Calculated properties

[r2SCAN meta-GGA] monoclinic Y5Co (space group C2/m, no. 12): electrons per atom (filled shells, Y 4d) = 2.1, band centre from the Fermi level (filled shells, Y 4d) = -1.21 eV, electrons per atom (filled shells, Co 3d) = 7.8, band centre from the Fermi level (filled shells, Co 3d) = -2.03 eV
[r2SCAN meta-GGA] monoclinic K2Sc(CO3)(PO4) (space group P2_1/m, no. 11): electrons per atom (filled shells, P 3p) = 1.0, band centre from the valence band top (filled shells, P 3p) = -5.10 eV, electrons per atom (filled shells, O 2p) = 5.0, band centre from the valence band top (filled shells, O 2p) = -2.71 eV
[r2SCAN+U] orthorhombic NdCoO3 (space group Pnma): electrons per atom (filled shells, Nd 5d) = 1.2, band centre from the valence band top (filled shells, Nd 5d) = -2.91 eV, electrons per atom (filled shells, Co 3d) = 7.1, band centre from the valence band top (filled shells, Co 3d) = -2.31 eV, electrons per atom (filled shells, O 2p) = 4.9, band centre from the valence band top (filled shells, O 2p) = -2.56 eV
[r2SCAN+U] cubic Fe2In2O7 (space group Fd-3m, no. 227): electrons per atom (filled shells, O 2p) = 4.9, band centre from the Fermi level (filled shells, O 2p) = -3.41 eV
[r2SCAN meta-GGA] monoclinic La3Mg7Pd4 (space group C2/m, no. 12): electrons per atom (filled shells, La 5d) = 2.5, band centre from the Fermi level (filled shells, La 5d) = -1.99 eV, electrons per atom (filled shells, La 4f) = 0.2, band centre from the Fermi level (filled shells, La 4f) = -1.69 eV, electrons per atom (filled shells, Pd 4d) = 9.5, band centre from the Fermi level (filled shells, Pd 4d) = -3.31 eV
[r2SCAN meta-GGA] Ta4MoCr (space group P4/mmm): electrons per atom (filled shells, Ta 5d) = 4.0, band centre from the Fermi level (filled shells, Ta 5d) = -1.97 eV, electrons per atom (filled shells, Mo 4d) = 5.4, band centre from the Fermi level (filled shells, Mo 4d) = -2.00 eV, electrons per atom (filled shells, Cr 3d) = 5.2, band centre from the Fermi level (filled shells, Cr 3d) = -1.41 eV
[r2SCAN+U+rVV10] triclinic Fe3(O2)4(PO4)2 (space group P-1, no. 2): electrons per atom (filled shells, Fe 3d) = 5.9, band centre from the valence band top (filled shells, Fe 3d) = -4.68 eV, electrons per atom (filled shells, P 3p) = 1.0, band centre from the valence band top (filled shells, P 3p) = -6.08 eV, electrons per atom (filled shells, O 2p) = 4.5, band centre from the valence band top (filled shells, O 2p) = -4.42 eV
[r2SCAN meta-GGA] RbNbO(AsO4)Cl (space group P4/nmm): electrons per atom (filled shells, As 4p) = 1.1, band centre from the valence band top (filled shells, As 4p) = -5.17 eV, electrons per atom (filled shells, O 2p) = 4.9, band centre from the valence band top (filled shells, O 2p) = -2.56 eV, electrons per atom (filled shells, Cl 3p) = 5.7, band centre from the valence band top (filled shells, Cl 3p) = -0.29 eV
[r2SCAN meta-GGA] Rb2Be3Se4 (space group Ibam): electrons per atom (filled shells, Rb 4p) = 6.0, band centre from the valence band top (filled shells, Rb 4p) = -10.71 eV, electrons per atom (filled shells, Se 4p) = 4.7, band centre from the valence band top (filled shells, Se 4p) = -1.89 eV
[r2SCAN meta-GGA] Ca2Cu4Ga3Sn (space group P-4m2): electrons per atom (filled shells, Sn 5s) = 1.4, band centre from the Fermi level (filled shells, Sn 5s) = -7.66 eV, electrons per atom (filled shells, Sn 5p) = 3.2, band centre from the Fermi level (filled shells, Sn 5p) = -3.24 eV
[r2SCAN meta-GGA] triclinic Tl6OsF12 (space group P-1, no. 2): electrons per atom (filled shells, Tl 6s) = 1.6, band centre from the valence band top (filled shells, Tl 6s) = -3.76 eV, electrons per atom (filled shells, Tl 6p) = 0.5, band centre from the valence band top (filled shells, Tl 6p) = -4.27 eV, electrons per atom (filled shells, Os 5d) = 5.4, band centre from the valence band top (filled shells, Os 5d) = -3.94 eV
[r2SCAN+rVV10] rhombohedral KCd4SbP2 (space group R-3m, no. 166): electrons per atom (filled shells, Sb 5p) = 4.7, band centre from the valence band top (filled shells, Sb 5p) = -2.78 eV, electrons per atom (filled shells, P 3p) = 4.6, band centre from the valence band top (filled shells, P 3p) = -2.81 eV
[r2SCAN+rVV10] orthorhombic KHgPuSe3 (space group Cmcm, no. 63): electrons per atom (filled shells, K 3p) = 6.0, band centre from the valence band top (filled shells, K 3p) = -14.41 eV, electrons per atom (filled shells, Hg 5d) = 9.9, band centre from the valence band top (filled shells, Hg 5d) = -7.69 eV, electrons per atom (filled shells, Pu 6d) = 2.1, electrons per atom (filled shells, Pu 5f) = 5.4
[r2SCAN+U] orthorhombic CuZnF4 (space group Cmmm, no. 65): electrons per atom (filled shells, Cu 3d) = 9.1, band centre from the valence band top (filled shells, Cu 3d) = -3.14 eV, electrons per atom (filled shells, Zn 3d) = 10, band centre from the valence band top (filled shells, Zn 3d) = -3.66 eV, electrons per atom (filled shells, F 2p) = 5.8, band centre from the valence band top (filled shells, F 2p) = -3.49 eV
[r2SCAN meta-GGA] Sr3Pt7Al2 (space group R-3m): electrons per atom (filled shells, Pt 5d) = 9.2, band centre from the Fermi level (filled shells, Pt 5d) = -3.34 eV, electrons per atom (filled shells, Al 3p) = 2.2, band centre from the Fermi level (filled shells, Al 3p) = -4.24 eV
[r2SCAN meta-GGA] tetragonal HoPd2Si2 (space group I4/mmm, no. 139): electrons per atom (filled shells, Ho 5d) = 2.1, band centre from the Fermi level (filled shells, Ho 5d) = -2.74 eV, electrons per atom (filled shells, Pd 4d) = 9.3, band centre from the Fermi level (filled shells, Pd 4d) = -4.00 eV, electrons per atom (filled shells, Si 3p) = 2.9, band centre from the Fermi level (filled shells, Si 3p) = -3.74 eV
[r2SCAN meta-GGA] hexagonal ZrTaAlC (space group P-6m2, no. 187): electrons per atom (filled shells, Zr 4d) = 3.0, band centre from the Fermi level (filled shells, Zr 4d) = -2.74 eV, electrons per atom (filled shells, Ta 5d) = 3.9, band centre from the Fermi level (filled shells, Ta 5d) = -3.26 eV, electrons per atom (filled shells, Al 3p) = 2.2, band centre from the Fermi level (filled shells, Al 3p) = -2.78 eV
[r2SCAN+rVV10] orthorhombic Cs2ZrTe3 (space group Cmcm, no. 63): electrons per atom (filled shells, Cs 5p) = 6.0, band centre from the valence band top (filled shells, Cs 5p) = -8.76 eV, electrons per atom (filled shells, Zr 4d) = 2.8, electrons per atom (filled shells, Te 5s) = 1.8, band centre from the valence band top (filled shells, Te 5s) = -10.32 eV, electrons per atom (filled shells, Te 5p) = 4.8
[r2SCAN+U] trigonal CoAs2O6 (space group P-31m, no. 162): electrons per atom (filled shells, O 2p) = 5.0, band centre from the valence band top (filled shells, O 2p) = -3.25 eV
[r2SCAN meta-GGA] monoclinic Pd8Al2Te (space group C2/m, no. 12): electrons per atom (filled shells, Te 5p) = 3.9, band centre from the Fermi level (filled shells, Te 5p) = -4.99 eV
[r2SCAN meta-GGA] trigonal Ag2GeTeO6 (space group P-31c, no. 163): electrons per atom (filled shells, Te 5s) = 0.8, band centre from the valence band top (filled shells, Te 5s) = -10.70 eV, electrons per atom (filled shells, Te 5p) = 1.3, band centre from the valence band top (filled shells, Te 5p) = -6.36 eV, electrons per atom (filled shells, O 2p) = 5.0, band centre from the valence band top (filled shells, O 2p) = -3.73 eV
[r2SCAN meta-GGA] rhombohedral YMg2Au4Ga (space group R-3m, no. 166): electrons per atom (filled shells, Ga 4p) = 2.8, band centre from the Fermi level (filled shells, Ga 4p) = -3.95 eV
[r2SCAN meta-GGA] monoclinic KAm(NH2)4 (space group C2/c, no. 15): electrons per atom (filled shells, K 3p) = 6.0, band centre from the valence band top (filled shells, K 3p) = -14.31 eV, electrons per atom (filled shells, Am 6d) = 1.2, band centre from the valence band top (filled shells, Am 6d) = -4.07 eV, electrons per atom (filled shells, Am 5f) = 6.3, band centre from the valence band top (filled shells, Am 5f) = -0.79 eV
[r2SCAN meta-GGA] tetragonal Zn11In (space group I4_1/amd, no. 141): electrons per atom (filled shells, Zn 3d) = 10, band centre from the Fermi level (filled shells, Zn 3d) = -7.86 eV, electrons per atom (filled shells, In 5s) = 1.9, band centre from the Fermi level (filled shells, In 5s) = -4.62 eV, electrons per atom (filled shells, In 5p) = 2.6, band centre from the Fermi level (filled shells, In 5p) = -3.70 eV